[the mean of r2SCAN and BEEF-vdW] oxygen on a monolayer of Mo on Rh on Ir(111) at +0.8% strain: oxygen adsorption energy (θ = 1/4 ML) = -4.30 eV, E_ads(O) from 1/4 to 1/2 ML = -4.25 eV, O adsorption energy (θ = 1/2 → 1 ML) = -3.76 eV, work function shift at 1/4 ML coverage = -0.14 eV, perpendicular O vibrational frequency at 1/4 ML = 514 cm⁻¹, energy to exchange the top two layers with adsorbed oxygen = 0.40 eV atom⁻¹
[HSE06 (free layers: 2, k points: 12, layers: 4)] oxygen on a monolayer of Al on Ag on Al(111) at +2% strain: oxygen adsorption energy (θ = 1/4 ML) = -4.40 eV, E_ads(O) from 1/4 to 1/2 ML = -4.80 eV, O adsorption energy (θ = 1/2 → 1 ML) = -5.50 eV, work function shift at 1/4 ML coverage = -0.17 eV
[PET-MAD (a learned potential)] O₂ on Co(0001) in the presence of 1/2 ML of O adatoms: activation barrier for dissociation of O₂ = 0.00 eV, dissociative adsorption energy of O₂ = -4.82 eV
[PET-MAD (a learned potential)] S-doped Mo Σ13(320) GB (S_i at site 1 + S_Mo at the open site): segregation energy per point defect = -1.83 eV, grain boundary formation energy = 0.0500 J m-2, GB expansion eGB = 0.788 Å